Calculated properties

| Formula | Case | Method | Remark | in-plane IR intensity per cell (x + y) [km/mol] |
|---|---|---|---|---|
| α-cristobalite SiO2(101) with a single-silanol density of 4.9 nm⁻² | band of the O-H stretch of weakly hydrogen-bonded OH bonded to Si (one mode per cell) at the reacting site before the step O-SiMe3* + SiH2Cl2 → O-SiH2Cl* + SiMe3Cl (earlier: SiMe3(NMe2) binds at O-H and loses NMe2 as HNMe2), 1.6 nm² supercell | GGA-PBEsol | not checked against measurements; rough, from few k-points | 510 |